Randomly distributed substitutional Ga on Mo sites in Mo (space group Im-3m) (3.0 for every 100 atomic sites of the perfect crystal) was studied in DFT-PBEsol, where its shortest Ga–Ga distance equals 2.75 angstrom, its d_min(Ga–Mo) equals 2.70 angstrom and its shortest Mo–Mo distance equals 2.64 angstrom.